Calculated properties

r2SCAN predicts that In2GaP3 [Imm2] has a cell length a of 4.058 angstrom, a unit cell dimension b of 12.19 angstrom and a unit-cell edge length c of 5.767 angstrom.